Simulation summary

Within SevenNet-l3i5 (machine-learned potential), PbZnPF (P4/nmm) (remark: without LO-TO splitting) is found to have a top zone-centre optical mode of 283 1/cm.
Within SevenNet-0 (machine-learned potential), AuIn4 (Ccce) is found to have a lowest optical phonon frequency at Γ (imaginary shown as negative) of 15.28 1/cm.
Within HSE06@PBE, Al2CS(11-20) surface (R3m) (film 13.8 angstroms in thickness) is found to have a theoretical VBM–CBM gap of 1.69 eV.
An In substitutional on Si in Mn5Si3-type Y5Si3 (1/12 substitution) was studied in optB88-vdW, where its density of states within about 0.4 eV of the Fermi energy equals 0.693 states/eV per atom.
Within DFT-PBEsol, HfSn3O8 (C2/m) is found to have a mean nearest-neighbour (NN) distance of tin for a coordination number of 6 of 2.070 Å.
Within PET-OMat-S (machine-learned potential), a neutral Al vacancy defect in aluminium arsenide (AlAs) (supercell of 54 atoms, under aluminum-rich conditions) is found to have an E_form of 3.92 eV.
GaAlAs2(11-20) surface (P3m1) (film 4.0 angstroms in thickness) was studied in HSE06@PBE, where its theoretical VBM–CBM gap equals 2.60 eV.
Within PBE+D3(BJ), a neutral Te vacancy defect in HfSeTe (P3m1) (27 atoms/cell) is found to have an average outward relaxation of the first-neighbor shell around the defect of 0.282 Å and a largest displacement magnitude among host-lattice atoms of 0.287 Å.